Calculated properties

PBEsol run on GaTi3Mn2S8 (space group R-3m, rhombohedral), in the Mn2Cr3GaS8 lattice finished: magnetic moment = 0.6 μB per atom
rev-vdW-DF2 run on Ge2Ga2Te5 (space group P-3m1, trigonal), +0.5% biaxial strain parallel to (0001) (remark: doubtful) finished: E_strain = 0.189 meV per atom
SevenNet-l3i5 (machine-learned potential) run on CuPdSb4 (space group P4/mmm, tetragonal) finished: volume = 24 Å3/atom
PBEsol run on In4Hf2PbO12 (space group P1) finished: E_f = -2.2 eV atom⁻¹
rSCAN run on Mg2In2S3Te2 (space group P-3m1) finished: m_e* = 0.32 m_e
HSE06 run on SnGe4Si7 (space group P3m1, trigonal), +3% biaxial strain parallel to (0001) finished: calculated lowest direct bandgap = 0.416 eV
r2SCAN run on Sr3Zn4Si2 (space group C2/m), at 1.5 GPa finished: calculated energy band gap = 0.0 eV
rev-vdW-DF2 run on TiSn3Te8 (space group C2/m, monoclinic) finished: volume = 30 Å3/atom
PET-MAD-S 1.6 (machine-learned potential) run on Cu4PdSr (space group P-6m2, hexagonal), +0.75% biaxial strain parallel to (0001) finished: E_strain = 0.723 meV per atom, direction-averaged in-plane stress σ_ip (positive for tension) = 0.921 GPa
r²SCAN+rVV10 run on SnFe3S2 (space group P63/mmc, hexagonal) finished: calculated energy band gap = 0.0 eV
PET-OMat-S (machine-learned potential) run on Cu4Ni3Ru (space group P-4m2, tetragonal) finished: G_Hill = 61.68 GPa, Hill Young's modulus E_H = 165.5 GPa, elastic stiffness coefficient c11 = 220.3 GPa, elastic stiffness coefficient c12 = 141.6 GPa, elastic stiffness coefficient c13 = 157.1 GPa, elastic stiffness coefficient c33 = 216.0 GPa
PET-OMAD-S (machine-learned potential) run on BiInRbH (space group R3m, rhombohedral) finished: E_f = -0.2 eV atom⁻¹
PBEsol run on Ga2Mn2Yb (space group I4/mmm, tetragonal) (remark: not the ground state; 4f moments left out) finished: magnetic moment = 1.0 μB per atom
r2SCAN run on Ba2Zn2PBiO (space group Cm, monoclinic) finished: calculated energy band gap = 0.5 eV
SevenNet-l3i5 (machine-learned potential) run on Ag3Cu3Al (space group R3m) (remark: without LO-TO splitting) finished: highest Γ-point phonon frequency = 323 cm-1
LDA run on ordered Hg0.2Cd0.8Te (space group Cm, monoclinic), in the HgZn4Te5 lattice finished: m_e* = 0.06 m_e
SOGGA run on MgCu2GeSe4 (space group I-4) finished: median photon energy hν for optical transitions = 2.978 eV
PBEsol run on LaPtAu2 (space group C2/c) finished: calculated energy band gap = 0.0 eV
TM run on Cr7Ge (space group Pm-3, cubic) finished: E_f = 0.0 eV atom⁻¹
OFR2 run on InMoHf2 (space group P4/mmm, tetragonal) finished: volume = 19 Å3/atom
r2SCAN run on HfOS (space group P213), +3% uniaxial strain along [001] finished: static ε_r = 16
HSE06 run on SnNiAu (space group P-62m, hexagonal), +0.8% biaxial strain parallel to (11-20) finished: electronic density of states near the Fermi level (within about 0.2 eV) = 0.430 states/eV per atom
PBEsol run on AgZnBi (space group C2/m), +1.2% biaxial strain in the (010) plane finished: volume = 22 Å3/atom
MACE-MPA-0 (machine-learned potential) run on Hg2FeSeTe2 (space group C2/m, monoclinic) finished: E_f = 0.0 eV atom⁻¹
PBEsol run on Nb2VAlO8 (space group Cm, monoclinic), ferromagnetic (010) planes stacked antiferromagnetically finished: largest local spin magnetic moment μ_spin = 1.645 μB, energy relative to the ferromagnetically initialized configuration = 7.21 meV per V atom
MS-B86bl run on PtIr (space group I41/amd, tetragonal) finished: electronic density of states near the Fermi level (within about 0.2 eV) = 1.087 states/eV per atom, Fermi-surface average of v_F = 4.627 10⁵ m/s
r²SCAN+D3(BJ) run on Cu3NS4 (space group I-42m) finished: E_f = 0.1 eV atom⁻¹
r2SCAN run on aluminium phosphide (AlP) (space group F-43m, cubic), in the AlAs lattice finished: hole effective mass (harmonic mean over directions) = 0.335 m_e
GW (G0W0 from PBE) run on AgCuBi2O4 (space group P-6m2, hexagonal) finished: calculated energy band gap = 0.9 eV
SevenNet-0 (machine-learned potential) run on Ga4Pt2CoCa (space group R-3m, rhombohedral) finished: E_f = -0.6 eV atom⁻¹
r2SCAN run on Al4In3As4Sb3 (space group R3m, rhombohedral) finished: E_f = -0.4 eV atom⁻¹
rev-vdW-DF2 run on tungsten(VI) chloride (WCl6) (space group R-3, rhombohedral), [1-100]–[11-20] shear strain: +4.5% (remark: doubtful) finished: m_e* = 1.01 m_e